Computed values

With HSE06, we obtain for 2H-GdI$_{2}$ a theoretical least direct gap of 1.68 eV. With HSE06, we obtain for In2SnI8 (C2/m) a theoretical least direct gap of 2.48 eV. Calculations on Ba$_{2}$Lu$_{2}$O$_{5}$ (Pbam) with HSE06 yield a theoretical least direct gap of 4.55 eV and a theoretical band gap with spin-orbit coupling of 4.37 eV. Calculations on Ba$_{4}$PdO$_{6}$ (R$\bar{3}$c) with HSE06 yield a theoretical least direct gap of 2.90 eV and a theoretical band gap with spin-orbit coupling of 2.89 eV. Calculations on Cd2Ge2As3P (C2) with HSE06 yield a theoretical least direct gap of 0.74 eV and a theoretical band gap with spin-orbit coupling of 0.69 eV. With HSE06, we obtain for SrBi$_{2}$O$_{4}$ (C2/m) a theoretical least direct gap of 3.82 eV. With r2SCAN, we obtain for Cu$_{2}$CdO$_{3}$ (Pmmn) a theoretical least direct gap of 1.19 eV. Calculations on Ba$_{3}$Co$_{2}$O$_{7}$ (Ccce) with HSE06 yield a theoretical least direct gap of 1.44 eV.